DFT results

When LiMgZnMn₃O₈ (space group R3m) is calculated with MACE-MPA-0 (machine-learned potential) (remark: doubtful: the cell and its end members may not have kept one structure), the LiMg₂Mn₃O₈–LiZn₂Mn₃O₈ mixing energy (R3m endmembers as reference) is -15.48 meV per atom.